{"formula": "BHN(CH3)2* → N(CH3)2* + BH* on Mo(110)", "xc": "optB88-vdW//rev-vdW-DF2", "remark": "not checked against measurements", "reaction energy (each species adsorbed separately) [eV]": 0.44}
{"formula": "loss of one H atom from adsorbed SiH2Cl to the surface, forming SiHCl* and H*, on Si-terminated TaSi2(10-12)", "xc": "r2SCAN+rVV10//rev-vdW-DF2", "remark": "not checked against measurements", "reaction energy (each species adsorbed separately) [eV]": -0.31}
{"formula": "the reaction NbCp2* + H* → Nb(Cp)* + CpH* on Si-terminated NbSi2(10-12)", "xc": "r2SCAN+rVV10//rev-vdW-DF2", "remark": "this method puts whole depositions too far uphill", "reaction energy (each species adsorbed separately) [eV]": -1.15}
{"formula": "reaction Rh(acac)3* + O* → Rh(acac)2* + CH3C(O)2CHC(CH3)O* on Rh(111)", "case": "acac: acetylacetonate", "xc": "RPBE//rev-vdW-DF2", "remark": "this method puts whole depositions too far uphill", "reaction energy (each species adsorbed separately) [eV]": 0.37}
{"formula": "amorphous Si3N4 surface with 4.3 NH2 nm⁻² and 4.3 NH nm⁻²", "case": "reaction N-H* + MoOF4 → N-MoOF3* + HF at a full inhibitor layer of acetic acid (bound by AcOH + NH2* → C2H3O2* + NH3; 4.3 per nm²), 1.16 nm² surface unit cell", "xc": "HSE06-D3(BJ)//r2SCAN+rVV10", "remark": "not checked against measurements; its edge-sharing tetrahedra may be unusually reactive; one patch of a glass that a learned potential made; the slab has a lower form", "reaction energy (from the separated reactants to the adsorbed products) [eV]": -0.73, "reaction energy (from the separated reactants to the separated products) [eV]": -0.23}
{"formula": "loss of one H atom from adsorbed CNH to the surface, forming CN* and H*, on Si-terminated Mo5Si3(110)", "xc": "r2SCAN+rVV10//rev-vdW-DF2", "remark": "not checked against measurements", "reaction energy (each species adsorbed separately) [eV]": -0.44}
{"formula": "the reaction Ti(CH3)Cp2* → TiCp2* + CH3* on Si-terminated C54-TiSi2(111)", "xc": "optB88-vdW//rev-vdW-DF2", "remark": "this method puts whole depositions too far uphill", "reaction energy (each species adsorbed separately) [eV]": -0.10}
{"formula": "bare TiN(100)", "case": "reaction [C4H9S]* + HfCl4 → Cl* + [C4H9S]HfCl3 at a full inhibitor layer of butanethiol (bound by BuSH → C4H9S* + ½ H2; 5.6 per nm²), 1.78 nm² cell", "xc": "rev-vdW-DF2//r2SCAN+rVV10", "remark": "not checked against measurements; in the adsorbed product the ligand only bridges to the surface; other bonds change too; the reference layer relaxed to a lower form", "reaction energy (from the separated reactants to the adsorbed products) [eV]": 0.66}
{"formula": "elementary step CH2* + O* → CH* + OH* on Ru(10-11)", "xc": "RPBE//rev-vdW-DF2", "remark": "not checked against measurements", "reaction energy (each species adsorbed separately) [eV]": -0.24}
{"formula": "reaction (MeCp)* → cyclo[C(CH2)CHCHCHCH]* + H* on Pt(111)", "xc": "RPBE//rev-vdW-DF2", "remark": "not checked against measurements", "reaction energy (each species adsorbed separately) [eV]": -0.11}
{"formula": "Si0.5Ge0.5(001)-(2×1) at the Si in-plane lattice parameter (ε = −2.0%), otherwise clean", "case": "reaction H* + H* → H2(g) (recombinative desorption) at the two atoms of one dimer (Si-H and Si-H), surface cell area 2.36 nm²", "xc": "HSE06-D3(BJ)//r2SCAN+rVV10", "remark": "not checked against measurements; one random arrangement of the alloy", "reaction energy (to the separated products) [eV]": 1.94, "reaction energy (to the adsorbed products, before desorption) [eV]": 1.85, "desorption energy of the gaseous product [eV]": 0.10}
{"formula": "the reaction TiCl* + H* → Ti* + HCl* on Si-terminated TiSi(210) (axes b < c < a)", "xc": "r2SCAN+rVV10//rev-vdW-DF2", "remark": "this method puts whole depositions too far uphill", "reaction energy (each species adsorbed separately) [eV]": 2.42}
{"formula": "OH-covered Cu2O(100) (5.6 bridging OH per nm²), a model for native Cu oxide", "case": "reaction Ru(tmm)(CO)3 → Ru(tmm)(CO)2* + CO (Ru(tmm)(CO)3 = tricarbonyl(trimethylenemethane)ruthenium) at a full inhibitor layer of 3-hexyne (bound by hexyne + H* → C6H11*; 2.8 per nm²), 1.43 nm² surface unit cell", "xc": "optB88-vdW//r2SCAN+rVV10", "remark": "not checked against measurements; the separated products may be too high", "reaction energy (from the separated reactants to the separated products) [eV]": 1.85}
{"formula": "bond scission in adsorbed WO(N(CH3)2) yielding the adsorbates WO and N(CH3)2 on the W(110) facet", "xc": "optB88-vdW//rev-vdW-DF2", "remark": "this method puts whole depositions too far uphill", "reaction energy (each species adsorbed separately) [eV]": 0.85}
{"formula": "reaction SiClI2* → SiClI* + I* on Si-terminated ZrSi2(021) (axes c < a < b)", "xc": "optB88-vdW//rev-vdW-DF2", "remark": "not checked against measurements", "reaction energy (each species adsorbed separately) [eV]": -0.86}
{"formula": "amorphous SiO2 surface bearing 4.1 OH groups per nm²", "case": "reaction O-H* + Si3H8 → O-SiH(SiH3)2* + H2, 1.45 nm² surface unit cell", "xc": "ωB97M-V//r2SCAN+rVV10", "remark": "not checked against measurements; one patch of a glass that a learned potential made; the slab has a lower form", "reaction energy (from the separated reactants to the adsorbed products) [eV]": -1.07, "reaction energy (from the separated reactants to the separated products) [eV]": -1.02, "desorption energy of the gaseous product [eV]": 0.05}
{"formula": "CH3CC* → CH2CC* + H* on Al/Rh-terminated RhAl(110)", "xc": "optB88-vdW//rev-vdW-DF2", "remark": "not checked against measurements", "reaction energy (each species adsorbed separately) [eV]": 0.57}
{"formula": "amorphous HfO2 surface bearing 6.7 OH groups per nm²", "case": "reaction [C2H3O2]* + Hf(OtBu)4 → OtBu* + [C2H3O2]Hf(OtBu)3* (Hf(OtBu)4 = tetrakis(tert-butoxo)hafnium) at a full inhibitor layer of acetic acid (bound by AcOH + OH* → C2H3O2* + H2O; 6.7 per nm²), 1.19 nm² surface unit cell", "xc": "optB88-vdW//r2SCAN+rVV10", "remark": "not checked against measurements; one patch of a glass that a learned potential made; other bonds change too", "reaction energy (from the separated reactants to the adsorbed products) [eV]": 0.39}
{"formula": "the reaction CHNH2* → CNH2* + H* on Si-terminated MnP-type RhSi(011) (axes b < a < c)", "xc": "rev-vdW-DF2", "remark": "not checked against measurements", "reaction energy (each species adsorbed separately) [eV]": 0.54}
{"formula": "loss of one I atom from adsorbed AlFI to the surface, forming AlF* and I*, on Al-terminated Al3Ti(110)", "xc": "optB88-vdW//rev-vdW-DF2", "remark": "this method puts whole depositions too far uphill", "reaction energy (each species adsorbed separately) [eV]": 0.31}
{"formula": "reaction ScCp2* + Al(CH3)2Cl2* → Sc(CH3)Cp2* + Al(CH3)Cl2* on Al/Sc-terminated Al3Sc(111)", "xc": "r2SCAN+rVV10//rev-vdW-DF2", "remark": "this method puts whole depositions too far uphill", "reaction energy (each species adsorbed separately) [eV]": -0.11}
{"formula": "surface reaction CH2OH* → HCHO* + H* on the Si-terminated PtSi(011) surface (axes b < a < c)", "xc": "r2SCAN+rVV10//rev-vdW-DF2", "remark": "not checked against measurements", "reaction energy (each species adsorbed separately) [eV]": -1.03}
{"formula": "wurtzite CoO(0001) with 5.7 bridging OH per nm² (a model of cobalt's native oxide)", "case": "reaction MoCl5 → MoCl4* + Cl*, 1.40 nm² cell", "xc": "rev-vdW-DF2//r2SCAN+rVV10", "remark": "not checked against measurements; its electronic state is in doubt; other bonds change too; this method nearly closes the oxide's gap", "reaction energy (from the separated reactants to the adsorbed products, with the surface annealed) [eV]": -3.93}
{"formula": "a-Si2N2O", "case": "reaction Si-O + NH3 → Si-NH2 + H-O of one molecule with one Si-O bond, attack on Si bonded to 3 O and 1 N, cleaving one 1.63 Å bond to O that bridges 2 Si at 120°, site chosen for low TS energy", "xc": "rev-vdW-DF2 on r2SCAN+rVV10 geometries", "remark": "the same calculation in r2SCAN+rVV10 missed its lab check on reaction energies; a learned potential made the glass; the attacked bond doesn't fully break", "reaction energy (from the free gas and the empty glass, negative if favourable) [eV]": -0.24}
{"formula": "bare Si(100), with buckled dimers (p(2×2))", "case": "reaction InMe3 → InMe2* + Me* (dissociative adsorption), 1.18 nm² surface cell", "xc": "HSE06-D3(BJ)//r2SCAN+rVV10", "remark": "not checked against measurements", "reaction energy (from the separated reactants to the product) [eV]": -3.24, "reaction energy (from the separated reactants to the product, at the best site found) [eV]": -3.36}
{"formula": "fluorosilicate glass (SiOF) with 7% F (modelled as Si36F8O68)", "case": "reaction Si-O + HF → Si-F + H-O of one molecule with one Si-O bond, at one 1.63 Å bond picked for a low product, with the attacked Si bonded to 4 O, and the leaving O to 2 Si at an angle of 123° to the bond", "xc": "r2SCAN on r2SCAN+rVV10 geometries", "remark": "the same calculation in r2SCAN+rVV10 missed its lab check on reaction energies; the glass is a bond-switching model", "reaction energy (from the free gas and the empty glass, negative if favourable) [eV]": -0.57}
{"formula": "amorphous Al2O3 surface bearing 7.2 OH groups per nm²", "case": "reaction O-H* + Ru(cymene)(chd) → O-Ru(chd)(cymene·H)* (Ru(cymene)(chd) = (1,3-cyclohexadiene)(p-cymene)ruthenium), 1.11 nm² surface unit cell", "xc": "rev-vdW-DF2//r2SCAN+rVV10", "remark": "not checked against measurements; one patch of a glass that a learned potential made; the slab has a lower form", "reaction energy (from the separated reactants to the adsorbed products) [eV]": 0.06}
{"formula": "Cl-covered Ge(111)", "case": "reaction SiH3(g) + Cl* → SiH3Cl(g) (abstraction by a radical) at a surface Ge atom, 1.25 nm² cell", "xc": "HSE06-D3(BJ)//r2SCAN+rVV10 with a CCSD(T) cluster correction", "remark": "not checked against measurements; its electronic state is in doubt", "reaction energy (from the separated reactants to the adsorbed products, before desorption) [eV]": -1.46, "desorption energy of the gaseous product [eV]": 0.36}
{"formula": "H-terminated Si(001)-(2×1) with one P atom in the nearest equivalent surface site not bonded to the reaction site", "case": "reaction H* + H* → H2(g) (recombinative desorption) at the two atoms of one dimer (Si-H and Si-H), P without H, 2.36 nm² supercell", "xc": "r2SCAN+rVV10", "remark": "not checked against measurements", "reaction energy (to the separated products) [eV]": 2.20, "reaction energy (to the adsorbed products, before desorption) [eV]": 2.16, "desorption energy of the gaseous product [eV]": 0.04}
{"formula": "hydrogenated a-SiCN containing 39 atom % H (Si36N22C28H54 supercell)", "case": "reaction Si-H + H2S → Si-SH + H2 of one molecule with one Si-H bond, at one 1.49 Å bond picked as typical, with the attacked Si bonded to H at 1.49, N at 1.73, N at 1.78 and C at 1.95 Å, and the leaving H to 1 Si", "xc": "r2SCAN+rVV10", "remark": "this method missed its lab check on reaction energies; the glass is a bond-switching model", "reaction energy (from the free gas and the empty glass, with the by-product removed to the gas, negative if favourable) [eV]": -0.08}
{"formula": "a-Zr2Al2O7", "case": "reaction Al-O + HF → Al-F + H-O of one molecule with one Al-O bond, lowest located in a site search for this bond type", "xc": "PBE0-D3(BJ) on r2SCAN+rVV10 geometries", "remark": "the same calculation in r2SCAN+rVV10 missed its lab check on reaction energies; a learned potential made the glass; the search is unsure in glasses with a metal; the attacked bond doesn't fully break", "reaction energy (from the free gas and the empty glass, negative if favourable) [eV]": -1.17}
{"formula": "CNH2* → CNH* + H* on Co/Si-terminated CoSi(100)", "xc": "RPBE//rev-vdW-DF2", "remark": "not checked against measurements", "reaction energy (each species adsorbed separately) [eV]": -0.20}